r2SCAN+rVV10 predicts that SSe8 [No. 5] has a tensile modulus of 27 GPa. r2SCAN predicts that NbSbSi [No. 129] has a tensile modulus of 256 GPa. r2SCAN+rVV10 predicts that Mg11HgAs8 [C2] has a tensile modulus of 74 GPa.